DFT results

| crystal | symmetry | system | functional | remark | ΔE_f [eV] |
|---|---|---|---|---|---|
| Cd4ZnS3Se2 | Cm | neutral Se vacancy (next to 4 Cd), 30-atom cell, from the pure elements | r2SCAN+SOC | doubtful: it includes the strain energy of another functional's geometry | 2.8 |
| Sn₂Si₆C₇Ge | Cm | neutral missing C atom (site 4 of 7), 32-atom cell, from the pure elements | PBEsol | - | 0.8 |